First-principles data

gamma-TiCu (space group P4/nmm) | HSEsol | density of states within about 0.4 eV of the Fermi energy 0.421 states/eV per atom
Ba₃Sc₂ZrO₉ (space group P3̄m1), neutral interstitial O (Oᵢ), 30-atom simulation cell | LDA | density of states within about 0.4 eV of the Fermi energy 0.714 states/eV per atom
Pd₂Au₄InSn₇ (space group P1) | PBEsol | density of states within about 0.4 eV of the Fermi energy 0.373 states/eV per atom
TaMnIr2 (space group P4/mmm), neutral Mn vacancy, 32-atom cell | r2SCAN (remark: doubtful: it relaxed to a cell whose proportions differ from the given one's by over 8%) | density of states within about 0.4 eV of the Fermi energy 0.556 states/eV per atom | spin polarisation near the Fermi level -21.08 % | net μ_spin per cell 26.1 μ_B | largest on-site spin moment 3.845 μ_B
Mg₄RhNi (space group P4/mmm), neutral Ni vacancy (VNi), 24-atom simulation cell | MS-PBEl | density of states within about 0.4 eV of the Fermi energy 0.410 states/eV per atom
FeCo2PdNi4 (space group P-4m2) | PBEsol | density of states within about 0.4 eV of the Fermi energy 1.137 states/eV per atom | spin polarisation near the Fermi level -57.39 % | largest on-site spin moment 2.670 μ_B
La4PtNi3 (space group Pmm2) | optB88-vdW | density of states within about 0.4 eV of the Fermi energy 0.836 states/eV per atom
TiAlTa₂C₄ (space group P2/m), neutral antisite Ta on the Ti sublattice (TaTi), 32-atom simulation cell | r2SCAN | density of states within about 0.4 eV of the Fermi energy 0.232 states/eV per atom
LaAl₂Si₂ (space group I4/mmm), neutral Al vacancy (VAl), 45-atom simulation cell | r2SCAN | density of states within about 0.4 eV of the Fermi energy 0.418 states/eV per atom
Ca₂RhAgN (space group P4/mmm) | r2SCAN | density of states within about 0.4 eV of the Fermi energy 0.358 states/eV per atom
HfNi2Si2 (space group I4/mmm), Na substituting for Hf, 1 in 5 | r2SCAN | density of states within about 0.4 eV of the Fermi energy 0.543 states/eV per atom
W₂MnB₂ (space group P4/mbm), Re dopant on a Mn site (ReMn), 1/6 substitution | HSE12 (remark: not the ground state) | density of states within about 0.4 eV of the Fermi energy 0.255 states/eV per atom | spin polarisation near the Fermi level 17.13 % | net μ_spin per cell 15.28 μ_B | largest on-site spin moment 3.596 μ_B
BaLa5Sb6 (space group C2/m), K substituting for La (site 3 of 3), 1 in 15 | HSE03 | density of states within about 0.4 eV of the Fermi energy 0.534 states/eV per atom
Nb3WNi4Ge4 (space group Pm) | r2SCAN | density of states within about 0.4 eV of the Fermi energy 0.537 states/eV per atom | mixing enthalpy with respect to Pnma NbNiGe and Pnma WNiGe -6.569 meV/atom
Ta₅AlSi₂ (space group Fmmm) | r2SCAN+SOC | density of states within about 0.4 eV of the Fermi energy 0.233 states/eV per atom
AlB2-type zirconium boride, Gd dopant on a Zr site (GdZr), 1/8 substitution | PBEsol+U | density of states within about 0.4 eV of the Fermi energy 0.109 states/eV per atom | spin polarisation near the Fermi level -3.43 % | net μ_spin per cell 7.09 μ_B | largest on-site spin moment 6.874 μ_B
infinite-layer LaNiO₂, Sc dopant on a Ni site (ScNi), 1/8 substitution | r2SCAN | density of states within about 0.4 eV of the Fermi energy 0.139 states/eV per atom | spin polarisation near the Fermi level 13.25 % | net μ_spin per cell 7.519 μ_B | largest on-site spin moment 1.113 μ_B
AuCu (space group Pmma), Cd dopant on an Au site (CdAu), 1/16 substitution | r2SCAN | density of states within about 0.4 eV of the Fermi energy 0.280 states/eV per atom
ordered Hf₀.₁₂₅Zr₀.₈₇₅N (space group C2/m), Se dopant on a N site (SeN) (site 4 of 4), 1/24 substitution | HSE12 | density of states within about 0.4 eV of the Fermi energy 0.271 states/eV per atom
Sr₃InO (space group Pm3̄m), Ga dopant on an In site (GaIn), 1/8 substitution | BEEF-vdW | density of states within about 0.4 eV of the Fermi energy 0.653 states/eV per atom
AlB2-type MnB2 (space group P6/mmm), Cd substituting for Mn, 1 in 8 | rVV10 | density of states within about 0.4 eV of the Fermi energy 0.350 states/eV per atom | spin polarisation near the Fermi level 17.05 % | net μ_spin per cell 3.441 μ_B | largest on-site spin moment 2.698 μ_B
ZrIrPt₂ (space group P4/mmm), neutral Zr vacancy (VZr), 32-atom simulation cell | PBEsol | density of states within about 0.4 eV of the Fermi energy 0.645 states/eV per atom
Ca₄AuAg₂In (space group R3̄m), La dopant on a Ca site (LaCa) (14-fold site), 1/16 substitution | HSE06 | density of states within about 0.4 eV of the Fermi energy 0.465 states/eV per atom
La₄O (space group R3̄m), Lu dopant on a La site (LuLa) (12-fold site), 1/28 substitution | SOGGA | density of states within about 0.4 eV of the Fermi energy 1.029 states/eV per atom